| compound | case | theory | remark | initial-state contribution to the O 1s binding energy shift from the average over O atoms in the defect-free film [eV] | initial-state ΔBE(O 1s) vs. the same atom without the defect [eV] |
|---|---|---|---|---|---|
| non-crystalline InGaZnO4 | O atom (bonded to 1 In, 1 Ga and 1 Zn; 2.80 Å from the defect) at an O vacancy (charge 0; the missing O was bonded to 1 In, 1 Ga and 2 Zn; nearest metals In at 1.7 Å, Zn at 1.9 Å, Zn at 2.1 Å, Ga at 2.6 Å and In at 3.3 Å) | r2SCAN meta-GGA | not checked against measurements; a learned potential made the glass; with the core hole its sign may differ | 0.23 | 0.23 |